DFT results

| compound | space group | system | theory | distance from the N atom to its nearest neighbour, Se (charge +1) [Å] | distance from the N atom to its nearest neighbour, Se (charge 0) [Å] | distance from the N atom to its nearest neighbour, Zn (charge -1) [Å] |
|---|---|---|---|---|---|---|
| ordered Mg0.125Zn0.875Se | F-43m, #216 | N(i), an ordered alloy | DD-RSH-CAM | 1.72 | 1.83 | 1.93 |